Relaxed structures from a DFT study of the aqueous cleavage of the Si-O bond of Si(OH)F2-OSiH3 (a cluster model of SiO2) by water; 6 further explicit waters

They can include metastable forms and fragments. Learned potentials proposed many of the starting structures.

The reactants' complex (2 F, 18 H, 9 O and 2 Si atoms, singlet), relaxed in B3LYP-D4 in a continuum of water:
31
pbc="F F F"
O 0.727 1.764 -0.858
Si -0.046 2.705 0.179
F 0.302 4.234 -0.136
F -1.622 2.625 -0.101
O 0.215 2.399 1.715
Si 0.852 1.968 3.176
O 1.428 -1.842 -2.148
O -2.345 -0.061 1.116
O -2.319 -1.353 -1.318
O -0.417 -3.071 -0.419
O 2.101 -0.268 -0.063
O 0.102 -1.269 1.667
O -0.433 0.024 -2.829
H 1.317 1.003 -0.532
H 2.048 1.126 2.955
H -0.179 1.227 3.932
H 1.225 3.206 3.896
H 0.794 -1.186 -2.542
H 1.994 -2.151 -2.871
H -2.449 -0.468 0.223
H -2.447 0.89 0.968
H -1.71 -2.086 -1.033
H -3.103 -1.782 -1.695
H -0.222 -2.538 0.388
H 0.287 -2.806 -1.05
H 3.044 -0.141 0.127
H 2.04 -0.899 -0.827
H -0.701 -0.724 1.5
H 0.821 -0.846 1.155
H -1.182 -0.404 -2.355
H -0.124 0.725 -2.221

The products' complex (2 F, 18 H, 9 O and 2 Si atoms, singlet), relaxed in B3LYP-D4 in a continuum of water:
31
pbc="F F F"
O -1.243 0.751 -1.653
Si 0.1 1.353 -2.28
F 0.099 0.908 -3.82
F 0.053 2.956 -2.336
O -0.359 -2.566 -0.616
Si -1.467 -2.675 -1.843
O -1.869 1.07 0.881
O -0.813 -1.283 1.679
O 2.064 1.956 1.052
O 2.1 -1.348 -0.704
O 1.495 0.988 -1.578
O 1.845 -0.658 1.974
O -0.321 3.101 1.637
H -1.488 0.874 -0.688
H -2.735 -2.007 -1.465
H -1.736 -4.109 -2.122
H -0.902 -2.06 -3.066
H -1.35 1.854 1.224
H 2.271 -1.047 2.752
H -1.273 -0.428 1.47
H -1.346 -1.719 2.361
H 2.032 1.066 1.473
H 1.952 1.759 0.1
H 1.266 -1.871 -0.772
H 2.176 -1.169 0.262
H 1.726 0.037 -1.272
H -2.805 1.273 1.032
H 0.892 -0.916 2.018
H -0.607 -2.125 0.244
H 0.583 2.718 1.473
H -0.341 3.317 2.582

An intermediate (2 F, 18 H, 9 O and 2 Si atoms, singlet), relaxed in B3LYP-D4 in a continuum of water:
31
pbc="F F F"
O -1.685 -0.121 0.981
Si -0.16 -0.098 1.686
F -0.203 1.584 1.71
F -0.095 -1.861 1.55
O -0.026 -0.2 3.333
Si 0.082 -1.421 4.433
O -0.259 -2.907 -0.988
O 1.889 0.342 -3.064
O 1.246 -0.019 0.754
O 1.85 1.789 -0.973
O -1.964 1.198 -1.368
O -0.217 3.253 -1.313
O -0.515 -0.77 -2.752
H -2.031 -1.01 0.815
H 1.307 -2.232 4.222
H -1.107 -2.306 4.379
H 0.151 -0.79 5.773
H -0.174 -2.601 -0.061
H 0.564 -3.386 -1.168
H 1.892 0.841 -3.895
H 0.986 -0.092 -3.007
H 1.617 1.108 -0.248
H 1.605 -0.875 0.477
H 1.908 1.244 -1.854
H 1.038 2.417 -1.074
H -2.897 1.34 -1.586
H -1.952 0.767 -0.475
H -0.407 3.836 -0.562
H -0.943 2.575 -1.318
H -1.067 -0.092 -2.301
H -0.432 -1.512 -2.107

An intermediate (2 F, 18 H, 9 O and 2 Si atoms, singlet), relaxed in B3LYP-D4 in a continuum of water:
31
pbc="F F F"
O 0.829 1.469 -0.424
Si 1.747 0.643 0.671
F 3.159 0.916 -0.217
F 2.351 1.481 1.936
O 1.899 -0.995 0.58
Si 2.921 -2.045 -0.181
O -0.262 -0.123 -2.429
O 0.28 0.308 1.803
O -1.678 2.491 0.006
O -1.47 -1.429 0.881
O -1.149 2.329 2.655
O -2.706 0.225 -1.032
O -0.382 -2.622 -1.281
H -0.066 1.812 -0.184
H 4.313 -1.859 0.296
H 2.879 -1.862 -1.651
H 2.476 -3.414 0.162
H -1.98 0.096 -1.679
H 0.038 0.073 -3.329
H 0.241 0.48 -1.834
H -0.231 1.089 2.186
H -1.89 3.264 -0.539
H -2.177 1.723 -0.386
H -1.843 -2.052 1.522
H -0.386 -0.371 1.474
H -1.444 2.564 1.741
H -0.619 3.083 2.958
H -2.458 -0.374 -0.296
H -0.289 -1.78 -1.789
H -1.037 -3.14 -1.772
H -1.069 -1.979 0.154

An intermediate (2 F, 18 H, 9 O and 2 Si atoms, singlet), relaxed in B3LYP-D4 in a continuum of water:
31
pbc="F F F"
O -1.529 0.078 0.65
Si -1.655 1.484 -0.185
F -2.392 2.278 1.077
F -2.947 1.656 -1.167
O -0.844 0.6 -1.737
Si -1.599 0.067 -3.144
O -0.632 -0.211 3.199
O 1.775 -2.134 0.187
O 1.922 -0.494 2.358
O -0.883 -2.293 -0.395
O 1.569 0.068 -1.435
O -0.449 2.614 -0.279
O 2.191 1.696 0.674
H -1.271 -0.77 0.194
H -0.585 -0.732 -3.866
H -2.011 1.231 -3.957
H -2.769 -0.765 -2.797
H -0.785 0.606 3.698
H 1.017 -0.401 2.76
H 1.903 -1.639 1.036
H 2.443 -2.836 0.17
H 2.531 -0.644 3.096
H 0.186 0.34 -1.61
H -1.323 -2.983 0.124
H 0.076 -2.373 -0.173
H 1.678 -0.805 -0.986
H 1.318 2.129 0.682
H -1.033 -0.05 2.309
H 0.092 2.591 -1.082
H 1.879 0.716 -0.747
H 2.126 0.978 1.347
